Simulation summary

Compound  Case  Method  Barium–bromine distance [Å]
gaseous BaBr⁻  singlet, anion of: barium monobromide  ωB97X-D3(BJ)  2.856